1. a shorted capacitor of polar (Pca21) Hf0.5Zr0.5O2 (001) on Ti-ended TiN(111) and under RuAl(110), 8 cation planes thick, ordered alloy, rock-salt TiN and CsCl-type RuAl strained to fit the film, abrupt single-domain model, polarization counted from cubic fluorite, polarized away from the top interface, at the interface that the polarization points away from: r2SCAN+rVV10 (remark: not checked against measurements; the film became distorted at an interface) areal density of Zr(film)–Al(electrode) contacts 2.5 per nm², minimum distance between Zr in the film and Al in the electrode 2.93 angstrom, ⟨d⟩ of Zr(film)–Al(electrode) contacts 2.95 angstrom, areal density of Hf(film)–Al(electrode) contacts 5.0 per nm², minimum distance between Hf in the film and Al in the electrode 3.06 angstrom, ⟨d⟩ of Hf(film)–Al(electrode) contacts 3.22 angstrom